Computed values

ordered Ba0.5Sr0.5GeSe2 in P2/m, monoclinic by PET-MAD-S 1.6 (machine-learned potential) => bulk modulus 50 GPa
MgIn2S3 in P-3m1, on the lattice of MgY2S3 by PET-OMat-S (machine-learned potential) => bulk modulus 75 GPa
Co2Ag in I4/mmm by GGA-PBEsol => bulk modulus 169 GPa
Sc3RuGa2Zn3 in P-62m by PET-OMat-S (machine-learned potential) => bulk modulus 89 GPa
V7Rh6 in R-3m, rhombohedral by SevenNet-0 (machine-learned potential) => bulk modulus 228 GPa
BaCaAsH in P63mc, hexagonal by GGA-PBEsol => bulk modulus 33 GPa
Fe3PtNi4 in C2/m, monoclinic by PET-OMat-S (machine-learned potential) => bulk modulus 167 GPa
TeAsI in P3m1, trigonal by rev-vdW-DF2 => bulk modulus 25 GPa
MnCoF6 in R-3 by vdW-DF2 (remark: not the ground state) => bulk modulus 36 GPa
La3AgO6 in P2/m, monoclinic, on the lattice of La3CuO6 by GGA-PBEsol => bulk modulus 146 GPa
Nb4MoGe3 in I4/mcm, tetragonal by GGA-PBEsol => bulk modulus 205 GPa
Na2SnSeTe in P21/m, monoclinic by PET-OMat-S (machine-learned potential) => bulk modulus 13 GPa
Hf3Co4Al in R-3m, rhombohedral by HSE => bulk modulus 125 GPa
Co8Pd3 in C2/m, monoclinic by SevenNet-0 (machine-learned potential) => bulk modulus 172 GPa
Cd2Zn2Hg2S3Se3 in P1, triclinic, P1 order with 75% unlike pairs by Stillinger-Weber (force field) => bulk modulus 64 GPa
NaBrI6 in R-3m, rhombohedral by PET-OMat-S (machine-learned potential) => bulk modulus 12 GPa
NaAlSe2 in P-3m1, trigonal by PBEsol+D3(BJ) => bulk modulus 55 GPa
Ba2ZnO2Cl2 in C2/m, monoclinic by SevenNet-l3i5 (machine-learned potential) => bulk modulus 34 GPa
Y4SeS3 in Cmmm by PET-OMAD-S (machine-learned potential) => bulk modulus 95 GPa
CsBaP in F-43m, cubic by GGA-PBEsol => bulk modulus 22 GPa
PuAl3 in Pm-3m, cubic by DFT-LDA (remark: not the ground state) => bulk modulus 89 GPa
Sr4CuAuAs2 in I4mm, tetragonal by SevenNet-l3i5 (machine-learned potential) => bulk modulus 35 GPa
Al4ZrGeS10 in Amm2 by SevenNet-0 (machine-learned potential) => bulk modulus 71 GPa
NbTaGe in I4/mmm, tetragonal by HSE12s => bulk modulus 193 GPa
Sr2Li2TiSe5 in C2/m, monoclinic by SevenNet-l3i5 (machine-learned potential) => bulk modulus 36 GPa
La4BiSbSe2 in P2/m, monoclinic by SevenNet-l3i5 (machine-learned potential) => bulk modulus 57 GPa
NbMoSi2C4 in P3m1, trigonal, P3m1 order with 30% unlike pairs by PET-OMat-S (machine-learned potential) => bulk modulus 193 GPa
Ta3FePt in Cmme by EAM (force field) => bulk modulus 170 GPa
Au2ZnIn3 in Pn-3m, cubic by MACE-MPA-0 (machine-learned potential) => bulk modulus 56 GPa
Ga3In3As4Sb2 in P3m1, trigonal by PET-OMAD-S (machine-learned potential) => bulk modulus 50 GPa
Zr3TaSi2 in P-3m1, trigonal by PET-OMat-S (machine-learned potential) => bulk modulus 133 GPa
Sc3CAs in Cmcm, orthorhombic by PET-OMat-S (machine-learned potential) => bulk modulus 97 GPa